First-principles data

| Crystal | Theory | Remark | Vacuum work function of the separated metal slab [eV] | Unrelaxed interfacial separation energy per unit area [J/m²] |
|---|---|---|---|---|
| Os in contact with Al2O3 | r2SCAN | a learned potential made the glass | 4.92 | 1.65 |
| Ag on amorphous HfSiO4 | r2SCAN | a learned potential made the glass | 4.00 | 0.303 |